{"formula": "Bi-I(11-20) surface", "case": "11.3 Å film", "xc": "DFT-PBE", "remark": "doubtful: it includes the strain energy of another functional's geometry", "γ_surf [J m-2]": 0.34, "expt.": "Bi (phase not stated): mean surface energy 0.501 J/m² (509 to 518 K)"}
{"formula": "SnSiO4(100) surface", "sg": "P-421m", "case": "4.5 Å film", "xc": "PBEsol+D3(BJ)", "remark": "doubtful: it includes the strain energy of another functional's geometry", "γ_surf [J m-2]": 0.96}
{"formula": "rocksalt BaS(110) surface", "sg": "Fm-3m", "case": "6.8 Å film", "xc": "PBEsol+D3(BJ)", "γ_surf [J m-2]": 1.02}
{"formula": "orthorhombic MgSiN2(100) surface", "case": "7.9 Å film", "xc": "DFT-PBEsol", "γ_surf [J m-2]": 2.01}
{"formula": "Cd2PI", "sg": "P3m1", "case": "(11-20) surface, 6.5 Å film", "xc": "DFT-PBEsol", "γ_surf [J m-2]": 0.29}
{"formula": "NiAs-type CrSb(10-10) surface", "sg": "P63/mmc", "case": "7.0 Å film", "xc": "DFT-PBE", "γ_surf [J m-2]": 0.92}
{"formula": "CdZnNF(11-20) surface", "sg": "P3m1", "case": "10.2 Å film", "xc": "DFT-PBEsol", "γ_surf [J m-2]": 0.65}
{"formula": "Na6SiTe(11-20) surface", "sg": "P-6m2", "case": "13.3 Å film", "xc": "DFT (LDA)", "remark": "doubtful: it includes the strain energy of another functional's geometry", "γ_surf [J m-2]": 0.33}